| formula | symmetry | case | theory | remark | result |
|---|---|---|---|---|---|
| Hf$_6$PtAl$_2$ | P$\bar{6}$2m | under 8 GPa pressure | HSEsol | - | density of states within about 0.2 eV of the Fermi level 0.556 states/eV per atom |
| rhombohedral gadolinium oxyfluoride | - | - | HSE06 | - | calculated band gap 6.21 eV |
| Nb$_4$Ta$_3$Mo$_2$ | P$\bar{3}$m1 | - | TM | doubtful | density of states within about 0.2 eV of the Fermi level 1.040 states/eV per atom |
| Pt$_3$Li$_2$ | P$\bar{3}$m1 | - | PBEsol | - | volume 13.8 Å³/atom |
| S1 Se1 Te1 Zn3 | Cm | +2.25% shear strain between [001] and [010] | r2SCAN | - | static dielectric constant 9.8 |
| Cu$_2$CdSiSSe$_3$ | Cm | -1.6% uniaxial deformation along [100] | HSE06 | - | volume 21.7 Å³/atom |
| TaMo$_6$ | R$\bar{3}$m | (0001)-plane biaxial strain: +2% | PBEsol | without LO-TO splitting | highest zone-center phonon 237 cm-1 |
| Mg$_2$GeSiN$_4$ | I$\bar{4}$ | - | PBEsol | - | shear modulus (Hill average) 86.67 GPa; Young's modulus (Hill average) 221.6 GPa; elastic constant C11 276.3 GPa; elastic constant C12 98.37 GPa; elastic constant C13 145.3 GPa |